Simulation summary

rev-vdW-DF2 gives CO loss from RhCl(CO)* to give RhCl* and CO* on Rh(111) with a pre-existing adlayer of 6.0 CO per nm² (slab area 1.01 × 10⁻¹⁴ cm² per cell) (remark: this method missed its lab check on clean surfaces' barriers; only an estimate, as no saddle converged) a forward activation barrier from the adsorbed reactant of 0.81 eV and a transition-state destabilisation relative to the clean surface, both energies referenced to the gas (positive = less stable) of 0.70 eV.

r²SCAN+rVV10//rev-vdW-DF2 predicts that cyclo[CH(SiI3)CHCHCHCH]* → Cp* + SiI3* (* = adsorbed) on Si-terminated tetragonal MoSi2(112) (remark: the same calculation in rev-vdW-DF2 missed its lab check) has a forward activation barrier from the adsorbed reactant of 1.46 eV and a TS energy vs. gas-phase reactant of -0.77 eV.

rev-vdW-DF2 predicts that the reaction CH2CH* → CH2* + CH* on Si-terminated NbSi2(10-12) (remark: this method missed its lab check; the barrier may be far too high, as the path may not begin at the reactant's lowest pose) has a forward activation barrier from the adsorbed reactant of 0.77 eV.

rev-vdW-DF2 gives the dissociation step MoO2(NH3)Cl2(ad) → MoO2Cl2(ad) + NH3(ad) on β-Mo2N(001) with mixed Mo/N termination (remark: this method missed its lab check) a forward activation barrier from the adsorbed reactant of 0.90 eV.

RPBE//rev-vdW-DF2 predicts that (CH3)3CNH* → (CH3)3CN* + H* on the Si-terminated Mo5Si3(110) surface has a forward activation barrier from the adsorbed reactant of 1.40 eV.

optB88-vdW//rev-vdW-DF2 predicts that the reaction CH3CHCH2* → CH3CHCH* + H* on Ru(0001) (remark: the same calculation in rev-vdW-DF2 missed its lab check) has a forward activation barrier from the adsorbed reactant of 0.29 eV and a TS energy vs. gas-phase reactant of -1.03 eV.

RPBE//rev-vdW-DF2 gives the surface reaction AlHI2_ads → AlHI_ads + I_ads on single-crystal Cu(111) a forward activation barrier from the adsorbed reactant of 0.09 eV and a TS energy vs. gas-phase reactant of -0.83 eV.

optB88-vdW//rev-vdW-DF2 predicts that the elementary step CH2C* → CHC* + H* at the Al/Sc-terminated (111) surface of Al3Sc (remark: the same calculation in rev-vdW-DF2 missed its lab check) has a forward activation barrier from the adsorbed reactant of 1.06 eV.

RPBE//rev-vdW-DF2 gives SiCl2CH3(ads) → CH3(ads) + SiCl2(ads) on Ir(111) a forward activation barrier from the adsorbed reactant of 0.78 eV.

r²SCAN+rVV10//rev-vdW-DF2 gives (CH3)3CNH2* → (CH3)3CNH* + H* on the Si-terminated TaSi2(10-12) surface (remark: the same calculation in rev-vdW-DF2 missed its lab check) a forward activation barrier from the adsorbed reactant of 0.98 eV and a TS energy vs. gas-phase reactant of -0.28 eV.

r²SCAN+rVV10//rev-vdW-DF2 predicts that SiHN(CH3)2* dissociation into N(CH3)2* and SiH* on the Ni/Si-terminated NiSi(111) surface (remark: the same calculation in rev-vdW-DF2 missed its lab check) has a forward activation barrier from the adsorbed reactant of 0.19 eV.

optB88-vdW//rev-vdW-DF2 gives the reaction SiCl3N(C(CH3)(NCH3))(CH3)* → SiCl2N(C(CH3)(NCH3))(CH3)* + Cl* on Si-terminated IrSi(011) (axes b < a < c) (remark: the same calculation in rev-vdW-DF2 missed its lab check; a lower, chelated state may have been missed; DFT didn't follow the whole path) a forward activation barrier from the adsorbed reactant of 0.42 eV.

rev-vdW-DF2 predicts that the reaction CHNH2* → CHNH* + H* on Ni(111) (remark: this method missed its lab check) has a forward activation barrier from the adsorbed reactant of 0.90 eV.

RPBE//rev-vdW-DF2 gives the reaction Al(CH3)2(Cp)* → Al(CH3)(Cp)* + CH3* on Al-terminated RuAl(100) a forward activation barrier from the adsorbed reactant of 0.77 eV and a TS energy vs. gas-phase reactant of 0.56 eV.

RPBE//rev-vdW-DF2 gives SiH3OC(CH3)(CHC(CH3)(O))(ads) → SiH2OC(CH3)(CHC(CH3)(O))(ads) + H(ads) on Mo(110) (remark: a lower, chelated state may have been missed; it probably has a faster way to split) a forward activation barrier from the adsorbed reactant of 0.05 eV.

rev-vdW-DF2 gives the surface reaction COH(a) → OH(a) + C(a) over Al-terminated CuAl2(001) (θ phase) (remark: this method missed its lab check) a forward activation barrier from the adsorbed reactant of 0.38 eV.

RPBE//rev-vdW-DF2 gives the surface reaction CHCHCCHC(ads) → CHCCCHC(ads) + H(ads) on C49-TiSi2(021) with Si termination (lattice parameters a < c < b) (remark: the saddle has no imaginary mode on a rigid slab) a forward activation barrier from the adsorbed reactant of 1.93 eV.

RPBE//rev-vdW-DF2 gives the elementary step CH3NCH* → CH3NC* + H* at the Co/Si-terminated (100) surface of CoSi a forward activation barrier from the adsorbed reactant of 0.90 eV.

r²SCAN+rVV10//rev-vdW-DF2 predicts that the reaction AlCpI* → AlI* + (Cp)* on Al/Ni-terminated NiAl(110) (remark: the same calculation in rev-vdW-DF2 missed its lab check; the saddle has no imaginary mode on a rigid slab) has a forward activation barrier from the adsorbed reactant of 0.52 eV.

RPBE//rev-vdW-DF2 predicts that the reaction (Cp)* → cyclo[CCHCHCHCH]* + H* on Si-terminated NiSi2(111) has a forward activation barrier from the adsorbed reactant of 1.50 eV.

r²SCAN+rVV10//rev-vdW-DF2 predicts that the reaction Ti(CH3)(Cp)* → Ti(CH3)* + (Cp)* on N/Ti-terminated TiN(100) (remark: the same calculation in rev-vdW-DF2 missed its lab check; only an estimate, as no saddle converged) has a forward activation barrier from the adsorbed reactant of 2.68 eV.

r²SCAN+rVV10//rev-vdW-DF2 predicts that the surface reaction CH2CH2OH_ads → CH2CHOH_ads + H_ads on single-crystal Co(0001) (remark: the same calculation in rev-vdW-DF2 missed its lab check) has a forward activation barrier from the adsorbed reactant of 0.39 eV.

RPBE//rev-vdW-DF2 gives the SiClN(CH3)2_ads → SiN(CH3)2_ads + Cl_ads step on the Ru/Si-terminated surface of CsCl-type RuSi(110) a forward activation barrier from the adsorbed reactant of 0.62 eV.

RPBE//rev-vdW-DF2 predicts that the elementary step *SiH2OC(CH3)(CHC(CH3)(O)) → *SiHOC(CH3)(CHC(CH3)(O)) + *H on the Si termination of RhSi(011) (structure type MnP, cell axes b < a < c) has a forward activation barrier from the adsorbed reactant of 0.14 eV.

optB88-vdW//rev-vdW-DF2 gives the elementary step cyclo[CH2CH2CHCHCH]* → c-C5H6* + H* on HfN(100) (Hf/N termination) (remark: the same calculation in rev-vdW-DF2 missed its lab check; the program warned about an electronic state) a forward activation barrier from the adsorbed reactant of 1.12 eV.

rev-vdW-DF2 predicts that CH3CCH* → CH3CC* + H* on the Si-terminated CoSi2(111) surface (remark: this method missed its lab check; a much lower path may exist) has a forward activation barrier from the adsorbed reactant of 1.67 eV and a TS energy vs. gas-phase reactant of -0.69 eV.